DFT results

## α-quartz germanium dioxide (P3$_{1}$21), (Al$_{\mathrm{Ge}}$–Al$_{\mathrm{Ge}}$) defect complex
r2SCAN results
remark: the host may rearrange around Al_Ge–Al_Ge(+1); a lower state of Al_Ge–Al_Ge(+1) may be missing
(+/-) defect level above the top of the valence band: 0.50 eV

## alpha-zirconium diiodide (P2$_{1}$/m), V$_{\mathrm{Zr}}$, at (0.69, 0.25, 0.0), Wyckoff 2e, for the growth condition that minimizes the defect's E$_{f}$
r²SCAN+rVV10 with HSE06 band edges results
remark: further charges may be stable
E$_{form}$ at the VBM (q = 0): 0.68 eV
E$_{form}$ at the VBM (q = -1): 1.24 eV
E$_{form}$ at the VBM (q = -2): 1.95 eV

## SmCuSn intermetallic (P6$_{3}$mc), (0001) slab, outermost layer Cu, subsurface Sn
r2SCAN results
electron work function: 4.9 eV

## tungsten sulfoselenide (WSeS) (P$\bar{6}$m2), V$_{\mathrm{S}}$
r²SCAN+rVV10 with HSE06 band edges results
full width at half maximum of the emission band at 300 K for hole capture at charge -1: 0.17 eV

## manganese iridium silicide (MnIrSi) (Pnma), (101) slab, outermost layer MnSi, subsurface Mn
r2SCAN results
outward relaxation of surface Mn atoms relative to the slab center: -0.15 angstrom
outward relaxation of surface Si atoms relative to the slab center: 0.03 angstrom

## scandium zirconium nitride (Sc$_{4}$ZrN$_{5}$) (Immm), (001) slab, outermost layer half a layer of ZrN, subsurface ScN
r2SCAN results
electron work function: 1.9 eV

## gadolinium bismuth oxide (GdBiO$_{4}$) (P2$_{1}$/c), (10$\bar{1}$) slab, outermost layer half a layer of O, subsurface 2 O, half a layer of O and Bi
r2SCAN results
averaged surface energy E$_{surf}$: 1.06 J/m²
occupied surface-state energy relative to the VBM: 0.78 eV
directionally averaged mean tensile surface stress f: -0.9 N/m

## zinc beryllium sulfide (Zn$_{3}$BeS$_{4}$) (I$\bar{4}$2m), (102) slab, outermost layer S, subsurface Zn$_{3}$BeS$_{2}$, from the bulk band edges
r2SCAN results
VBM depth below vacuum: 6.4 eV